Calculated properties

| compound | symmetry | case | functional | remark | result | experiment |
|---|---|---|---|---|---|---|
| BaLuO6Br | P312, No. 149 | - | r²SCAN | - | a 5.422 Å; cell parameter along the c axis 5.543 Å; ρ 5.745 g cm⁻³; ⟨dNN⟩ 1.942 Å; minimum first-shell coordination distance d_min of O 1.798 Å; first-shell O bond distance (max.) 1.798 Å | - |
| gallium aluminum antimonide (GaAl2Sb3) | I-4m2, No. 119 | - | r²SCAN | - | a 4.366 Å; cell parameter along the c axis 18.47 Å; ρ 4.613 g cm⁻³; ⟨dNN⟩ 2.669 Å; minimum first-shell coordination distance d_min of Sb 2.665 Å; first-shell Sb bond distance (max.) 2.676 Å | - |
| barium ruthenium zinc oxide (Ba2RuZnO6) | Fm-3m, No. 225 | +2% axial strain in the [111] direction | r²SCAN | not the ground state | a 8.096 Å; ρ 6.726 g cm⁻³; ⟨dNN⟩ 2.132 Å; minimum first-shell coordination distance d_min of O 1.931 Å; first-shell O bond distance (max.) 2.117 Å; strain averaged over the two transverse directions -0.487 % | - |
| strontium zinc oxide (SrZn2O3) | Immm, No. 71 | - | HSE | - | a 3.332 Å; b-axis lattice constant 4.282 Å; cell parameter along the c axis 10.47 Å; ρ 5.920 g cm⁻³; ⟨dNN⟩ 2.112 Å | - |
| potassium platinum telluride (K2Pt3Te4) | Fmmm, No. 69 | - | HSE | - | a 6.761 Å; b-axis lattice constant 12.28 Å; cell parameter along the c axis 13.64 Å; ρ 6.886 g cm⁻³; ⟨dNN⟩ 2.852 Å; average distance d_avg from Pt to the 4 nearest atoms 2.621 Å | - |
| Ni-Al compound NiAl2 | Fm-3m, No. 225 | - | r²SCAN | - | a 5.639 Å; ρ 4.173 g cm⁻³; ⟨dNN⟩ 2.442 Å; average distance d_avg from Ni to the 8 nearest atoms 2.442 Å | - |
| Ba-Ag-Sn compound BaAg2Sn2 | Fmmm, No. 69 | - | r²SCAN | - | a 6.857 Å; b-axis lattice constant 6.870 Å; cell parameter along the c axis 11.48 Å; ρ 7.252 g cm⁻³; ⟨dNN⟩ 2.996 Å; average distance d_avg from Ba to the 16 nearest atoms 3.741 Å | BaAg2Sn2 (ThCr2Si2 type, I4/mmm): density = 7.47 g/cm³ (X-ray density, X-ray diffraction) |
| Te2SeSO8 | Cm, No. 8 | (010) biaxial strain, ε = +3% | r²SCAN | - | a 13.45 Å; b-axis lattice constant 6.649 Å; ρ 4.202 g cm⁻³; ⟨dNN⟩ 1.715 Å; minimum first-shell coordination distance d_min of Se 1.697 Å; first-shell Se bond distance (max.) 1.720 Å | - |
| AgIn5S4Se4 | P-42m, No. 111 | - | HSE | - | a 5.754 Å; cell parameter along the c axis 11.82 Å; ρ 4.778 g cm⁻³; ⟨dNN⟩ 2.533 Å; average distance d_avg from In to the 4 nearest atoms 2.537 Å | - |
| RbCsAu4P2 | I-4m2 | - | r²SCAN | - | a 6.105 Å; cell parameter along the c axis 14.14 Å; ρ 6.731 g cm⁻³; ⟨dNN⟩ 2.710 Å; average distance d_avg from Au to the 2 nearest atoms 2.335 Å | - |
| ordered MgS0.5Se0.5 | P-4m2, No. 115 | +1.2% axial strain in the [001] direction | r²SCAN | - | a 4.080 Å; cell parameter along the c axis 5.856 Å; ρ 2.719 g cm⁻³; ⟨dNN⟩ 2.490 Å; minimum first-shell coordination distance d_min of S 2.469 Å; first-shell S bond distance (max.) 2.469 Å | - |
| α-AlAsO4 | - | (0001) biaxial strain, ε = +0.75% | HSE | - | a 5.148 Å; cell parameter along the c axis 11.30 Å; ρ 3.187 g cm⁻³; ⟨dNN⟩ 1.682 Å; minimum first-shell coordination distance d_min of Al 1.747 Å; first-shell Al bond distance (max.) 1.750 Å | unstrained AlAsO4 (trigonal, P3121): density = 3.36 g/cm³ (293 K, X-ray density); unstrained AlAsO4 (α-quartz structure, P3121): a = 5.022, c = 11.215 Å (173 K, diffraction) |
| SrNi2Si2N | I4/mmm, No. 139 | - | r²SCAN | - | a 3.832 Å; cell parameter along the c axis 11.81 Å; ρ 5.271 g cm⁻³; ⟨dNN⟩ 2.073 Å; minimum first-shell coordination distance d_min of N 1.727 Å; first-shell N bond distance (max.) 1.727 Å | - |
| scandium indium aluminum nitride (Sc2InAl3N6) | P-3m1, No. 164 | (0001) biaxial strain, ε = -0.8% | r²SCAN | - | a 3.027 Å; cell parameter along the c axis 14.99 Å; ρ 5.161 g cm⁻³; ⟨dNN⟩ 2.113 Å; minimum first-shell coordination distance d_min of Sc 2.200 Å; first-shell Sc bond distance (max.) 2.201 Å | - |
| ZrTiB4 | Immm | - | r²SCAN | - | a 3.101 Å; b-axis lattice constant 5.367 Å; cell parameter along the c axis 6.827 Å; ρ 5.329 g cm⁻³; ⟨dNN⟩ 2.011 Å | - |
| Mg-Y-Sc-Ir compound Mg4YSc3Ir2 | Amm2, No. 38 | - | r²SCAN | - | a 4.496 Å; b-axis lattice constant 4.503 Å; ρ 5.427 g cm⁻³; ⟨dNN⟩ 2.935 Å; minimum first-shell coordination distance d_min of Sc 2.742 Å; first-shell Sc bond distance (max.) 2.802 Å | - |